Computed values

r2SCAN+rVV10 predicts that the (100) surface of InPSe2S2 in C2 (remark: about 0.4 eV more on a face of like energy) has a semi-local DFT ionization potential (IP) of 6.30 eV and an EA (semi-local DFT) of 4.24 eV.